Calculated properties

Within Stillinger-Weber (force field), monoclinic Cd3ZnSe4 (Cm, monoclinic) is found to have a volume of 26 Å^3/atom. Within SCAN, SiSn (F-43m) is found to have a calculated bandgap of 0.6 eV.